Task: estimate the GGA-PBEsol result for a neutral In vacancy defect (v_{In}) in cubic InIrLi2 (space group F-43m, #216) (supercell of 32 atoms).
Answer: near-Fermi-level density of states (DOS, window half-width ≈ 0.4 eV) 0.325 states/eV per atom

Task: estimate the GGA-PBE result for rhombohedral BaHfO2(11-20) (space group R3m, #160) (t_film = 3.7 Å).
Answer: vacuum work function 2.1 eV

Task: estimate the revPBE result for the (010) surface of WSiGe (space group Pmmn) (16.1 Å film).
Answer: near-Fermi-level density of states (DOS, window half-width ≈ 0.2 eV) 0.550 states/eV per atom

Task: estimate the PW91 result for a sheet of S2SnTe2Ti.
Answer: near-Fermi-level density of states (DOS, window half-width ≈ 0.4 eV) 0.359 states/eV per atom

In experiments on GaN (P63mc), the ionisation energy is 7.5 eV (p-type; sum of electron affinity and band gap).
Task: estimate the GGA-PBEsol result for the (110) surface of zinc-blende GaN (space group F-43m) (6.4 Å film).
Answer: VBM depth below vacuum 5.8 eV

Q: What does HSE give for a sheet of monoclinic ordered W0.5Mo0.5STe (space group Cm, #8) (1L) (remark: doubtful)?
A: The E_vac − E_CBM is 3.1 eV.

Task: estimate the GGA-PBE result for Ge substituting for C (next to 6 Ti) in Ti3NbAl2C2 (space group P3m1) (25% Ge).
Answer: near-Fermi-level density of states (DOS, window half-width ≈ 0.4 eV) 0.504 states/eV per atom

Q: What does r2SCAN+rVV10 give for rhombohedral InO3Sc(0001) (space group R-3, #148) (t_film = 9.5 Å)?
A: The VBM depth below vacuum is 6.6 eV.

Q: What does PBE+D3(BJ) give for a sheet of monoclinic MoNbS4 (space group Cm, #8) (3 layers thick)?
A: The vacuum work function is 6.1 eV.

Task: estimate the GGA-PBEsol result for rhombohedral BInP2 (space group R3m, #160) (remark: doubtful: it includes the strain energy of another functional's geometry).
Answer: ΔH_f 0.1 eV per atom

Q: What does PET-OMat-S (machine-learned potential) give for a neutral S vacancy defect (v_{S}) (site 1 of 3) in trigonal ordered ZnS0.5Se0.5 (space group P3m1, #156) (36 atoms per supercell, pure elements as reference)?
A: The E_form is 3.6 eV.

Q: What does GGA-PBEsol give for trigonal ordered Si1.5Ge0.5C(11-20) (space group P3m1, #156) (t_film = 6.5 Å)?
A: The vacuum work function is 4.6 eV.

Q: What does PBE+D3 give for trigonal HgMgTe3Zn(11-20) (space group P3m1, #156) (t_film = 9.0 Å) (remark: doubtful: it includes the strain energy of another functional's geometry)?
A: The E_surf is 0.3 J m⁻².

Q: What does GGA-PBEsol give for the (110) surface of cubic lanthanum hexaboride (LaB6) (space group Pm-3m, #221) (t_film = 5.8 Å)?
A: The average nearest-neighbor distance is 1.869 Å, the slab thickness d between the centres of the outermost atoms is 4.645 Å and the minimum distance between any two atoms is 1.645 Å.

Task: estimate the PW91 result for WC-type niobium mononitride(11-20) (t_film = 5.9 Å).
Answer: near-Fermi-level density of states (DOS, window half-width ≈ 0.2 eV) 0.604 states/eV per atom

Q: What does PW91 give for cubic CuTa3(111) (space group Pm-3m, #221) (t_film = 4.6 Å) (remark: doubtful: it includes the strain energy of another functional's geometry)?
A: The E_surf is 2.4 J m⁻².